DFT results

When a N-for-P substitution (N_P) in zinc-blende indium phosphide (F-43m, No. 216) (0 charge state, T_d symmetry) is calculated with HSE06 at r²SCAN's lattice, the mean distance from N to 4 In neighbours (for the defect's N, 64-site cell, one k-point) is 2.257 Å.

When F on O's site next to N on O's site in bixbyite In2O3 (Ia-3) (charge 0, C1 symmetry) is calculated with PBEsol at r²SCAN's lattice, the mean distance from N to 4 In neighbours (for the defect's N) is 2.136 Å and the mean distance from F to 3 In neighbours (for the defect's F) is 2.267 Å.